First-principles data

trigonal YAuTe2(0001) slab (#156) | r2SCAN (remark: may be polar) | surface energy: 0.08 J/m²
Tm3B5O12 (Pmna), (001) surface | r2SCAN | surface energy: 1.26 J/m²
SrCaAgIO6 (Pc), (010) surface | r2SCAN | surface energy: 0.83 J/m²
hexagonal Pd2Bi(10-10) slab (#194) | r2SCAN+rVV10 (remark: perhaps lowered by a distortion) | surface energy: 0.93 J/m²